Computed values

When Bi substituting for Sb in Ca6PdSb2 (space group P-62m) (1 in 6) is calculated with r²SCAN, the density of states within about 0.4 eV of the Fermi energy is 0.551 states/eV per atom.

When a neutral O vacancy in Y4In2O (space group I4/mmm, tetragonal) (cell size N_atoms = 35) is calculated with r2SCAN+D3(BJ), the density of states within about 0.4 eV of the Fermi energy is 0.460 states/eV per atom.